First-principles data

Within r²SCAN+rVV10, the reaction N-H* + Mo(NMe2)4 → N-Mo(NMe2)3* + HNMe2 (Mo(NMe2)4 = tetrakis(dimethylamido)molybdenum) on amorphous Si₃N₄, surface groups: 4.3 NH₂/nm² + 4.3 NH/nm² (1.16 nm² cell) (remark: not checked against measurements; a structure isn't fully relaxed; its edge-sharing tetrahedra may be unusually reactive; one patch of a glass that a learned potential made; the gaseous product is hardly bound there; the slab has a lower form) is found to have a ΔEr for forming the adsorbed products from the non-interacting reactants of -0.35 eV. A N dopant on an O site (N_O) in HfSiO₄ in I4₁/amd (in its lowest form at each charge) was studied in DFT-HSE06 (remark: the supercell may bias an open shell's anisotropy; not checked against measurements), where its lowest principal elastic dipole moment at charge 0 (positive sign: defect expands the lattice) equals 1.2 eV, its median of the three elastic dipole tensor eigenvalues for the defect with charge 0 (positive when the crystal tends to expand) equals 3.4 eV and its elastic dipole tensor, max. principal value (q = 0, > 0 for expansion) equals 6.8 eV. a free-standing (0001) film of 10 cation layers cut from layered hexagonal (P63/mmc) GaN (indexed on a 3.3 × 3.3 × 4.7 Å cell, bare) was studied in r²SCAN+rVV10 (remark: not checked against measurements; the k-mesh can miss a band edge), where its electron affinity measured from the bulk EC to the mean of the two surface vacuum levels equals 3.16 eV. A Zn atom (bonded to 4 O; to 5 O without the defect; 2.57 Å from the defect) at an O vacancy (charge +2; the missing O was bonded to 2 In and 2 Zn; nearest metals Zn at 1.9 Å, In at 2.2 Å, In at 2.3 Å, Zn at 2.6 Å and Ga at 3.2 Å) in amorphous 5:1:6 indium-gallium-zinc oxide was studied in HSE06 on r²SCAN geometries (remark: such values missed their lab check; a learned potential made the glass), where its ⁶⁷Zn quadrupole coupling constant (C_Q) equals 25.4 MHz. BH₃ on an initially clean (111) surface of CoSi₂, topmost layers Si-Co-Si (coverage 0.91 per nm², intact) was studied in vdW-DF2, where its shortest interfacial H-Co bond, adsorbate H to substrate Co equals 1.66 angstrom. Within PBE0-D3(BJ)//ωB97X-D3(BJ), the reaction Ru(CO)₃(PF₃)(g) → Ru(CO)₃(g) + PF₃(g) (remark: not checked against measurements) is found to have a ΔE_diss(0 K) of 1.75 eV. An As dopant on an O site (As_O) in rutile (TiO₂) was studied in DFT-r2SCAN (remark: this charge state isn't settled), where its Bader charge on As for defect charge state q = +5 equals 1.80 e and its Bader charge on As for defect charge state q = -1 equals -0.59 e. the gas-phase dissociative ionization e⁻ + SeH(NMe2) → SeH + NMe2⁺ + 2 e⁻ was studied in CCSD(T)//ωB97X-D3(BJ) (remark: not checked against measurements; a ground state's spin is unsure; the ion is taken intact, though it has a lower isomer), where its thermodynamic threshold energy at 0 K equals 11.00 eV.